Simulation summary

[HSE06-D3(BJ)//r2SCAN+rVV10] a-HfO2 with an OH site density of 6.7 sites/nm², reaction O-H* + Si2H6 → O-SiH3* + SiH4, 1.19 nm² surface unit cell (remark: r2SCAN+rVV10 missed its lab check on barriers; one patch of a glass that a learned potential made): activation barrier (from the adsorbed state) = 0.95 eV, transition-state energy (relative to the separated reactants) = 0.16 eV